Calculated properties

With r²SCAN ΔSCF on HSE06 geometries, we obtain for a Si atom (bonded to 2 Si at 2.37 Å and 1 Ge at 2.56 Å; 2.0 Å from the defect's centre; 0.8 Å into the Si from the interface) at a Si vacancy (charge 0; 0.7 Å into the Si0.5Ge0.5 from the interface) in a stack of pseudomorphic Si0.5Ge0.5 on Si(001) (remark: atoms' shifts narrowly missed their lab check; one small model of the interface; the frozen core made Si's shifts 12% too large in test molecules; includes this model's interface dipole) a Si 2p core-level shift (CLS) from the mean binding energy inside the Si0.5Ge0.5 in the absence of the defect of 0.05 eV. Calculations on an O atom (bonded to 2 Ga and 2 Zn; 2.75 Å from the defect) at an O vacancy (charge 0; the missing O was bonded to 1 Ga and 2 Zn; nearest metals Ga at 1.5 Å, Zn at 1.5 Å, Zn at 1.9 Å, Ga at 3.0 Å and Zn at 3.3 Å) in gallium zinc oxide (amorphous, 1 Ga per 2 Zn) with r2SCAN meta-GGA (remark: such values missed their lab check; a learned potential made the glass) yield a C_Q(¹⁷O) of 2.79 MHz and a quadrupolar asymmetry of 0.49. With rev-vdW-DF2//r²SCAN+rVV10, we obtain for EtOH adsorbed on hydroxylated α-Al2O3(1-102), with 4.1 terminal OH and 4.1 bridging OH per nm² (coverage 0.82 per nm², intact) (remark: not checked against measurements) an adsorption energy (negative if bound) of -1.65 eV. Calculations on CHCHCHCHCHC* → CCHCHCHCHC* + H* on Al/Ru-terminated RuAl(110) with optB88-vdW//rev-vdW-DF2 (remark: the same calculation in rev-vdW-DF2 missed its lab check) yield a forward barrier E_a,fwd, referenced to the adsorbed reactant of 0.51 eV. Calculations on the etch step (*O)SiF3 + HF(g) + NH3(g) → *OH + NH3(g) + SiF4(g) (HF breaking the last Si-O back bond, with NH3 as the proton's relay) on OH-terminated SiO2(101) (α-cristobalite, single silanols, 4.9 OH nm⁻²) (1.63 nm² cell) with r²SCAN+rVV10 (remark: not checked against measurements) yield an E_rxn (non-interacting products minus non-interacting reactants) of 0.05 eV, a reaction energy ΔE at the most favourable site found (isolated reactants to isolated products) of -0.03 eV, a reaction energy from separated reactants to adsorbed products of -1.16 eV and an E(both gaseous products desorbed) − E(both adsorbed) of 1.21 eV. With r²SCAN+rVV10, we obtain for one triplet O2 molecule in CaMgSi2O6 (amorphous) (at one cell's lowest site, centred 1.71 Å from the nearest atom of the undisturbed glass, closest contact O to Ca 2.46 Å) (remark: not checked against measurements; a learned potential made the glass; bonds of the glass change; the search can miss sites where the gas takes an electron or reacts) an insertion energy (from the gas phase, negative when bound) of 0.33 eV and a zero-point correction to the dissolution energy of 0.04 eV. With r²SCAN+rVV10, we obtain for tetragonal SrTiO3(001) (TiO2 termination), clean at the outset, carrying 0.8 adsorbed HCl per nm² (1.21 nm² cell) (remark: from a provisional projection) an ICOHP(Cl-Ti), mean for added Cl bonded to 1 Ti of -4.50 eV and a ⟨ICOBI⟩(Cl–Ti), added Cl, CN_Ti = 1 of 0.90. Calculations on TaAl3 (space group I4/mmm) (D022 structure, in tension along [111], other stresses relaxed) with r2SCAN meta-GGA (remark: past the first instability in r2SCAN) yield a transverse strain ε_[1-10] under an applied tensile strain of 30% of -2.0 %. With ωB97X-D3(BJ), we obtain for the gas-phase protolysis Cu(P(CH3)3)Cp + HI → Cu(P(CH3)3)I + CpH an internuclear separation of the reacting Cu–C bond in the first reactant of 2.22 Å, a BO_Mayer(Cu–C) of the reacting bond in reactant 1 of 1.34, a Cu Hirshfeld charge (first reactant) of 0.28 e, a second reactant's reacting H–I bond length of 1.61 Å and a second-reactant Mayer bond order for the H–I bond that undergoes reaction of 0.99. With HSE06 on r²SCAN+rVV10 geometries, we obtain for a polar o-phase (Pca21) Hf0.5Zr0.5O2 (010) film with 2 layers of metal ions and vacuum on both sides (polar axis c, Hf and Zr in alternate planes, bare) (remark: not checked against measurements; it may have no barrier to the lower form; only metastable; the k-mesh can miss a band edge) an electron affinity χ (two-surface average) of 2.91 eV. With DD-PBE0 on HSE06 geometries, we obtain for F on O's site next to La on Hf's site in monoclinic HfO2 (space group P21/c) (charge -1, spin 1/2, on the O site with 3 Hf at a mean 2.08 Å, about C1 symmetry, nucleus: Hf with 6 O at 2.07 to 2.28 Å and 1 F at 2.12 Å, with the most spin) (remark: this charge is never the stable one) a local spin population from Voronoi analysis of 0.291 electrons. Calculations on the reaction Rh(CH2CHCHCH2)(Cp)* + O* → Rh(CH2CHCHCH2)* + cyclo[CH(O)CHCHCHCH]* on Rh(100) with harmonic transition-state theory on RPBE//rev-vdW-DF2 (remark: only an estimate, as no saddle converged) yield a log10(k_rev/s⁻¹) at 300 °C, per site at unit coverages of 2.1. Calculations on an H atom (neighbours Zn at 1.63 Å (which has 3 O), Ga at 1.85 Å (4 O); nearest O at 2.50 and 2.60 Å) at an O vacancy with one H 3.8 Å away (charge -1; as H on metal; the missing O was bonded to 1 In, 1 Ga and 2 Zn; the metals nearest to the vacant site are Zn at 1.6 Å, In at 1.6 Å, Zn at 2.1 Å, Zn at 2.4 Å and Ga at 2.9 Å) in amorphous mixed oxide of indium, gallium and zinc in the atomic proportions 1:1:4 with LAK on r²SCAN geometries (remark: such values missed their lab check, which had only other elements; a learned potential made the glass; it may ionize in a larger cell; metals trap two of the electrons, and in HSE06 such forms are almost never as stable as charge +1) yield a ²H NMR quadrupolar coupling parameter C_Q of 0.051 MHz and a quadrupolar asymmetry of 0.65. Calculations on the In_Zr defect 1.1 Å beneath the Si-terminated (021) surface of ZrSi2 (axes c < a < b, In relaxes off the site) with rev-vdW-DF2 (remark: this method missed its lab check on pure metals) yield a substitution energy E_sub with InH3 gas minus 3/2 H2 as the In reservoir and solid Zr as the Zr reservoir of 0.53 eV. Calculations on an O atom (neighbours Ga at 1.89 Å (which has 4 O), Ga at 1.89 Å (4 O), Zn at 2.09 Å (5 O), Zn at 2.16 Å (4 O)) in gallium zinc oxide (amorphous, 1 Ga per 1 Zn) (defect-free, quenched sample 5) with LAK ΔSCF on r²SCAN geometries (remark: not checked against measurements; a learned potential made the glass) yield a ΔBE(O 1s) relative to the O mean in the defect-free film of 0.45 eV. Calculations on Hf substituting for Al paired with Zn substituting for Al in wurtzite AlN (charge -1, spin 1/2, about Cs symmetry, nucleus: N with 3 Al at 1.87 to 1.89 Å and 1 Hf at 2.13 Å, 2.13 Å from the atom with the most spin) with HSE06 hybrid DFT (remark: rough, as it's sensitive to the k-mesh) yield a ¹⁴N HFC principal value A_ii (lowest in magnitude) of 4.42 MHz, a ¹⁴N A-tensor eigenvalue of intermediate magnitude of 4.60 MHz, a largest-magnitude principal value of the ¹⁴N hyperfine tensor of 8.41 MHz and a core-polarization contribution to the ¹⁴N isotropic hyperfine coupling constant of -0.63 MHz. Calculations on TiCpCl3 adsorbed on Si/Ti-terminated C54-TiSi2(131) (axes a < b < c) with rev-vdW-DF2 (remark: this method missed its lab check on binding energies; some starts fell apart, so it may be short-lived) yield a free energy of adsorption with harmonic vibrational contributions at 200 °C and 10 Pa of -1.41 eV, a free energy of adsorption with harmonic vibrational contributions at 300 °C and 10 Pa of -1.12 eV and a free energy of adsorption with harmonic vibrational contributions at 400 °C and 10 Pa of -0.84 eV. With harmonic transition-state theory on r²SCAN+rVV10//rev-vdW-DF2, we obtain for the reaction AlH2Cl* → AlH2* + Cl* on Al/Cu-terminated η2-CuAl(001) (axes b < c < a) (remark: the same calculation in rev-vdW-DF2 missed its lab check on barriers) a log10 of the forward rate coefficient in s⁻¹ at 200 °C of 7.5, a log10 of the forward rate coefficient in s⁻¹ at 300 °C of 8.3, a log10 of the forward rate coefficient in s⁻¹ at 400 °C of 8.8, a log10(k_rev/s⁻¹) at 300 °C, per site at unit coverages of 8.8 and a log₁₀ of the surface reaction probability per collision from the gas phase at 300 °C of 0.0. Calculations on the 8-formula-unit BaZrO3 perovskite supercell with 1 Na substituted for Ba and 1 F for O (lowest arrangement found, stress-free, space group Amm2) with r²SCAN+rVV10 (remark: not checked against measurements) yield a Na effective coordination number of 9.1, a largest Na displacement magnitude u_max from ideal positions of 0.35 Å, an average Zr bond length of 2.095 Å, a shortest Zr bond length of 1.993 Å, a Zr effective coordination number of 5.9 and a largest Zr displacement magnitude u_max from ideal positions of 0.12 Å. With BEEF-vdW on rescaled rev-vdW-DF2 geometries, we obtain for Pd in place of one Si atom 0.6 Å below the Ni-terminated δ-Ni2Si(100) surface (axes b < a < c) (remark: the same calculation in rev-vdW-DF2 missed its lab check on pure metals) a segregation energy E_seg with respect to the same type of site at a depth of 3.5 Å (negative if this site is favoured) of -0.11 eV. With HSE06 on r²SCAN geometries, we obtain for P63mc 4H-SiC with 1.56% substitution of C by Cd (7.6×10²⁰ cm⁻³) (periodic array of neutral dopants, site beside 4 Si (hexagonal), at the undoped r2SCAN lattice, site symmetry 3m, no spin-orbit coupling) (remark: not checked against measurements) a calculated VBM-referenced mean energy of the in-gap impurity band (IB) for majority spin of 1.73 eV, a calculated onset of the in-gap majority-spin impurity band (VBM set to zero) of 1.47 eV, a calculated energy above E_v of the top of the majority-spin impurity band in the band gap of 1.99 eV, a fractional occupancy f of the majority-spin impurity band within the gap of 100 %, a Cd character of the majority-spin in-gap impurity band of 29 % and a percentage of the dopant-induced majority-spin band in the gap residing on the atoms next to cadmium of 29 %. Calculations on a Ga atom (neighbours O at 1.86, 1.88, 1.89, 1.97 and 1.98 Å; nearest metal Ga at 2.88 Å; 3.97 Å from the defect) at an O vacancy (charge +2; the missing O was bonded to 2 In and 1 Ga; nearest metals In at 2.1 Å, In at 2.7 Å, Ga at 3.0 Å, Ga at 3.0 Å and Ga at 3.2 Å) in indium gallium oxide (amorphous, 1 In per 1 Ga) with HSE06 on r²SCAN geometries (remark: such values missed their lab check; a learned potential made the glass; includes a lasting rearrangement of the glass) yield a C_Q (e²qQ/h) of ⁷¹Ga of 11.6 MHz and a quadrupolar asymmetry of 0.85. Calculations on the reaction 2 WOF4(g) + B2H6(g) → W(s) + WO2F2(g) + 2 BF3(g) + 3 H2(g) with ωB97M(2) with measured sublimation enthalpies (remark: the same calculation in ωB97M-V missed its lab check) yield a reaction enthalpy at 298 K of -3.66 eV. Calculations on gaseous TaCpCl4 (name: tetrachloro(cyclopentadienyl)tantalum) with G0W0@ωB97X-D3(BJ)//ωB97X-D3(BJ) (remark: not checked against measurements) yield an IE of occupied level 13, numbered from the top with degenerate levels merged of 19.5 eV, an IE of occupied level 14, numbered from the top with degenerate levels merged of 24.1 eV, an IE of occupied level 15, numbered from the top with degenerate levels merged of 24.2 eV, an IE of occupied level 16, numbered from the top with degenerate levels merged of 24.7 eV and an IE of occupied level 17, numbered from the top with degenerate levels merged of 28.9 eV. With PBEsol on r²SCAN geometries, we obtain for one impact of a neutral 50 eV Ar atom on adsorbate-free Cu(111) (incident along the normal, aimed at a point 0.1 Å from the highest Cu atom, on a line that passes 0.10 Å from Cu at the top and 1.36 Å from Cu 2.1 Å below the top, slab at 0 K) (remark: not checked against measurements; a longer run might end differently; one trajectory, not a mean; too near zero to tell its sign) an E(relaxed slab) + E(departed species at rest) − E(initial slab) − E(free projectile) of 0.09 eV. Calculations on N substituting for O paired with a Ga vacancy in beta-Ga2O3 (space group C2/m, monoclinic) (on the Ga site with 4 O neighbours at a mean 1.84 Å and the O site with 3 Ga neighbours at a mean 1.87 Å, net spin 1 μB at charge -1 and 0 μB at charge -2, in a metastable form at charge -2) with HISS (remark: one charge is never the lowest (negative U); the host also self-traps holes; such values missed their lab check) yield a vertical emission energy for radiative capture of a hole by the defect in charge state -2 of 2.64 eV. With B3LYP-D4/C-PCM with no outer waters, we obtain for [Ge(H3SiO4)2(OH)3]⁻ in aqueous solution (trigonal bipyramidal, singlet, ligand bound by 2 O, protonated at O ×6; ligand, in any protonation state: silicate) a min. Ge–O bond length (ligand O) of 1.818 Å, a d_max(Ge–O_L) of 1.890 Å, a shortest Ge–OH bond length of 1.810 Å and a Ge–OH bond length (max) of 1.903 Å. Calculations on N substituting for C paired with a N interstitial defect in 4H-SiC (space group P63mc, hexagonal) (4H polytype, charge +1, Cs symmetry, local vibrational mode: the 2nd highest of 5) with HSE06 at r²SCAN's lattice yield a mode frequency (harmonic) of 1081 cm-1. Calculations on an In atom (bonded to 6 O; to 5 O without the defect; 3.31 Å from the defect) at an O vacancy with one H 3.7 Å away (charge -1; as H on metal; the missing O was bonded to 4 Zn; the metals nearest to the vacant site are Zn at 1.3 Å, Zn at 1.7 Å, Zn at 1.7 Å, Zn at 2.8 Å and In at 3.3 Å) in indium zinc oxide (amorphous, 1 In per 3 Zn) with r2SCAN meta-GGA (remark: such values missed their lab check, which had only other elements; a learned potential made the glass; it may ionize in a larger cell; metals trap two of the electrons, and in HSE06 such forms are almost never as stable as charge +1; includes a lasting rearrangement of the glass) yield a nuclear quadrupole interaction constant C_Q(¹¹⁵In) of 138 MHz and a quadrupolar asymmetry of 0.40. Calculations on an O vacancy with added N near the interface of amorphous HfO2 on amorphous In2O3 (1.0 Å into the amorphous HfO2 from interface 1) with HISS (remark: one site in one model; a lower structure may be missing; the defect moves or rebonds away from this site; includes a wider rearrangement of the stack; not checked against measurements) yield a dissociation energy for release of a free N atom, E_F = E_VBM of a-In2O3 of 8.49 eV and a binding energy of N relative to a free N atom (positive if bound), Fermi level at midgap of amorphous In2O3 of 4.05 eV. With r2SCAN meta-GGA, we obtain for tin-doped α-Ga2O3 (R-3c), 6.25% Ga-site substitution, 2.6×10²¹ cm⁻³ (periodic array of neutral dopants, at the undoped r2SCAN lattice, site symmetry 3) (remark: not checked against measurements) a mean Sn nearest-neighbour bond length of 2.075 Å, a smallest first-neighbour distance around tin of 2.019 Å, a longest Sn nearest-neighbor bond length of 2.131 Å, a distance of Sn from the ideal lattice position of 0.03 Å and an average first-shell distance around the replaced atom in the undoped lattice of 1.999 Å. With DFT-LDA, we obtain for the 8-formula-unit SrTiO3 perovskite supercell with 1 Na substituted for Sr and 1 Nb for Ti (one quasi-random cell, stress-free, space group Cm, pseudocubic axes a ≤ b ≤ c) (remark: the same calculation in PBEsol on the r2SCAN+rVV10 structure missed its lab check) an ion-clamped dielectric constant in the a direction of 6.15, a b-axis optical permittivity of 6.14 and an ε_∞ (E ∥ c) of 6.14.